DFT results

Task: estimate the r2SCAN result for triclinic K$_3$BiO$_4$ (P$\bar{1}$).
Answer: root-mean-square displacement of K along one axis at 0 K 0.061 Å, root-mean-square displacement of Bi along one axis at 0 K 0.032 Å and root-mean-square displacement of O along one axis at 0 K 0.069 Å

Task: estimate the r²SCAN+rVV10 result for rhombohedral CuGaTe$_2$ (R3m) (at 300 K) (remark: metallic, and in good metals electrons carry most of the heat; the lattice part leaves out scattering by electrons, so may be too high).
Answer: grain-interior phonon thermal conductivity parallel to a at 100 nm grain size 5.2 W/(m·K), phonon thermal conductivity in the b direction inside one 100 nm grain 5.2 W/(m·K) and κ$_L$ ∥ c (within one 100 nm grain) 4.1 W/(m·K)

Q: What does r2SCAN give for monoclinic KVP$_2$S$_7$ (C2) (at 300 K)?
A: The median velocity of phonons carrying heat along the worst-conducting direction is 1.3 km s⁻¹ and the median τ$_{ph}$ (heat carriers, lowest-κ direction) is 2.7 ps.

Q: What does r²SCAN+rVV10 give for K2NaGaAs2 (Ibam)?
A: The hull distance is 0.0 meV atom⁻¹, the E$_{coh}$ is 2.67 eV atom⁻¹ and the mass per unit volume is 3.32 g/cm3.
In experiments on it, the density is 3.25 g/cm³ (X-ray density).

Task: estimate the r²SCAN+rVV10 result for Pt2Te3 (R-3m).
Answer: F$_{vib}$ including zero-point energy at 50 K 23 meV atom⁻¹, F$_{vib}$ including zero-point energy at 100 K 17 meV atom⁻¹, F$_{vib}$ including zero-point energy at 200 K -7 meV atom⁻¹, F$_{vib}$ including zero-point energy at 298 K -43 meV atom⁻¹, F$_{vib}$ including zero-point energy at 600 K -197 meV atom⁻¹ and F$_{vib}$ including zero-point energy at 1000 K -462 meV atom⁻¹

Task: estimate the r²SCAN + SOC result for CuAlZrS4 (Imma) (remark: The undoped crystal's own electrons and holes change the coefficient by 10 μV/K or more up to 10¹⁸ per cm³ at 300 K, up to 10¹⁹ at 600 K and up to 10²⁰ at 900 K, and the second set's often at heavier doping and lower temperature too. Those values, of which some even have their sign reversed, hang on the gap, and on giving electrons and holes the same relaxation time. r2SCAN usually makes a gap too narrow. HSE06 gives these bands a gap of 0.86 eV).
Answer: Seebeck coefficient S (undoped, DOS scattering, 300 K) -361 μV K⁻¹, Seebeck coefficient S (undoped, DOS scattering, 600 K) -196 μV K⁻¹ and Seebeck coefficient S (undoped, DOS scattering, 900 K) -140 μV K⁻¹

Q: What does r2SCAN give for orthorhombic LaY$_3$V$_4$O$_{16}$ (C222) (at 600 K)?
A: The wavenumber below which vibrational modes carry 50% of the heat current is 69 cm⁻¹ and the wavenumber below which vibrational modes carry 90% of the heat current is 201 cm⁻¹.

Q: What does r²SCAN + SOC give for holes in K2NaTlF6 (Fm-3m) (remark: The holes are so heavy that they may hop rather than move in bands, which the calculation assumes)?
A: The thermoelectric power at 900 K and a carrier density of 1e+18 cm⁻³ is 934 μV K⁻¹, the thermoelectric power at 900 K and a carrier density of 1e+19 cm⁻³ is 736 μV K⁻¹, the thermoelectric power at 900 K and a carrier density of 1e+20 cm⁻³ is 538 μV K⁻¹ and the thermoelectric power at 900 K and a carrier density of 1e+21 cm⁻³ is 337 μV K⁻¹.